Computed values

crystal & case & functional & remark & charge state stable throughout the band gap of amorphous InGaZnO₄ [e] \\
\hline
O-deficient site (V_O) with added F close to the a-Al₂O₃/a-InGaZnO₄ interface & 1.4 Å into the amorphous Al2O3 from interface 2 & HISS & one site in one model; shallow levels aren't counted & 1 \\